First-principles data

PBE0 gives Na2Sc(CO3)(PO4) in P21/m a volume per atom of 13.4 Å³/atom.